First-principles data

## CoNiCuGe2 (Pmma)
r2SCAN results
proportion of the positive part of the thermal expansion coefficient α at 300 K cancelled by phonons with Grüneisen parameter γ < 0, from the r2SCAN functional: 0.00 %
mean linear thermal expansion coefficient at 300 K within the full quasi-harmonic approximation (r2SCAN): 13.6 ×10⁻⁶ K⁻¹
product of the modulus of elasticity E and the squared mean coefficient of linear thermal expansion at 300 K from r²SCAN: 32.9 J/(m³ K²)

## melilite-type Sr2MgSi2O7
r2SCAN results
κL along a at 300 K (BTE, r2SCAN): 3.17 W/m-K
κ_lat,b (300 K, BTE, r2SCAN): 3.17 W/m-K
lattice thermal conductivity along the c axis at 300 K (BTE, r2SCAN): 2.24 W/m-K
κ-weighted median phonon MFP (r2SCAN, BTE, 300 K): 29.9 nm
directionally averaged lattice thermal conductivity κl at 300 K for a monoisotopic composition (Peierls–Boltzmann equation, r2SCAN): 2.88 W/m-K
four-phonon scattering rate of heat-carrying phonons normalized to their total rate at 300 K (Boltzmann equation, r2SCAN functional): 11.4 %

## Ag2CuCoO4 (P2/m)
r2SCAN results
K0: 170 GPa

## CuScAs2O7 (C2)
HSE06 results
calculated band gap Eg: 2.1 eV

## La3Pd6Al2 (Im-3m)
r2SCAN results
mean atomic volume: 21 Å3/atom

## NaMg2F5 (Cmcm)
r2SCAN results
ρ_calc: 2.90 g cm⁻³
ΔE vs. competing phases: 48 meV per atom
cohesive energy: 4.70 eV atom⁻¹

## Ba3B2N4 (P212121)
r2SCAN results
ρ_calc: 4.66 g cm⁻³
ΔE vs. competing phases: -135 meV per atom
cohesive energy: 5.41 eV atom⁻¹

## InGaTe3 (Cc), (010) slab
r2SCAN results
ionisation energy: 5.2 eV

## Cs2NbF6 (P-3m1)
r2SCAN results
modulus of rigidity: 12 GPa
modulus of elasticity: 31 GPa

## Mn5B3 (I4/mcm)
r2SCAN results
modulus of rigidity: 167 GPa
modulus of elasticity: 389 GPa

## Sc4RhIn (F-43m)
r²SCAN, from the optical spectrum results
plasma frequency of the Drude term: 1.05 eV

## NiAuBi2 (P-3m1)
r2SCAN results
mean atomic volume: 22 Å3/atom

## chalcopyrite BeSiAs2 (I-42d)
Boltzmann equation in r²SCAN results
coherence fraction κC/(κP + κC) at 300 K from r2SCAN BTE calculations: 0.38 %
κL,max/κL,min at 300 K (r2SCAN, BTE): 1.01
smallest eigenvalue of the κL tensor at 300 K (r2SCAN-BTE): 123.53 W/m-K
r2SCAN BTE mode-averaged phonon linewidth normalized by frequency at 300 K: 0.21 %
average lattice thermal conductivity at 300 K (r2SCAN): 124.0 W/m-K

## AlICl2 (C2/m), (11-1) slab
r²SCAN+rVV10 results
specific surface energy: 0.1 J/m²

## MnCo8 (I4/mmm)
r2SCAN results
ratio of the two largest principal plasma energies (smaller/larger): 0.93
total solar absorptance of a smooth, flat surface: 33 %
visible light transmittance of a film 10 nm thick: 21 %
Q_LSP (−ε′/ε″) at 250 nm: 0.79
reflectivity at 250 nm: 55 %
difference in reflectivity between polarization directions at a wavelength of 250 nm: 1 points

## Na3V3O8 (C2/c)
r²SCAN+U results
modulus of rigidity: 33 GPa
modulus of elasticity: 85 GPa